Hf2Ti2MoIr3 in I-4m2, #119
functional: r²SCAN
E_f: -0.9 eV atom⁻¹

Ni2Cu4Al in R3m
functional: r²SCAN
E_f: 0.0 eV atom⁻¹

TaAg in P4/nmm
functional: RPA@PBEsol
remark: doubtful: it includes the strain energy of another functional's geometry
E_f: 0.3 eV atom⁻¹

CuIn3Sb3 in Fmm2
functional: mBEEF
remark: doubtful: it includes the strain energy of another functional's geometry
E_f: 0.2 eV atom⁻¹

Co3Pd in P-6m2
functional: RPA@PBEsol
remark: doubtful: it includes the strain energy of another functional's geometry
E_f: 0.0 eV atom⁻¹

TiMo2 in P6_3/mmc, #194
functional: PET-OMat-S (machine-learned potential)
E_f: 0.0 eV atom⁻¹

Pd6Au5In in P2/m, #10
functional: rev-vdW-DF2
remark: doubtful: it includes the strain energy of another functional's geometry
E_f: -0.2 eV atom⁻¹

Hf2Zr2TiS10 in R3m, #160
functional: GGA-PBEsol
E_f: -1.3 eV atom⁻¹

orthorhombic RuB2
functional: SevenNet-l3i5 (machine-learned potential)
E_f: -0.3 eV atom⁻¹

Cs2CdTiO4 in I-4, #82
functional: MACE-MPA-0 (machine-learned potential)
E_f: -2.2 eV atom⁻¹

RuGaO4 in P21/c
functional: r²SCAN
E_f: -1.5 eV atom⁻¹

ZrTiNi2Si2 in R3m, #160
functional: r²SCAN
E_f: -0.8 eV atom⁻¹

CdHgZn3O5 in R3m, #160
functional: r2SCAN-L
remark: doubtful: it includes the strain energy of another functional's geometry
E_f: -1.2 eV atom⁻¹

V7Ru in I4/mmm, #139
functional: GGA-PBEsol
E_f: -0.2 eV atom⁻¹

In4PAs3 in Amm2, #38
functional: PET-OMAD-S (machine-learned potential)
E_f: -0.2 eV atom⁻¹

Ca2Mo2NO5 in P4/mmm, #123
functional: r2SCAN+rVV10
E_f: -2.4 eV atom⁻¹

Ba2RhAu in R3m, #160
functional: GGA-PBEsol
E_f: -0.4 eV atom⁻¹

BaPd3Ge in I4mm, #107
functional: SCAN
remark: doubtful: it includes the strain energy of another functional's geometry
E_f: -0.7 eV atom⁻¹

IrCo2PtAl4 in R-3m, #166
functional: MACE-MPA-0 (machine-learned potential)
E_f: -0.8 eV atom⁻¹

Sn2Cd3SeTe4 in I4mm, #107
functional: SevenNet-0 (machine-learned potential)
E_f: -0.3 eV atom⁻¹

Hf2VW3 in P4/mmm
functional: HSE
E_f: 0.2 eV atom⁻¹

Rb2CoF6 in Fm-3m, #225
functional: DFT-LDA
remark: doubtful: it includes the strain energy of another functional's geometry
E_f: -2.4 eV atom⁻¹

PbSnBi2 in I-42d, #122
functional: r²SCAN
E_f: 0.2 eV atom⁻¹

Pd2AuAl in P4/mmm, #123
functional: HSE
remark: doubtful: it includes the strain energy of another functional's geometry
E_f: -0.8 eV atom⁻¹